First-principles data

tetragonal Ta3Ti3In2 in I4mm
functional: SG4
mean atomic volume: 18.0 Å3/atom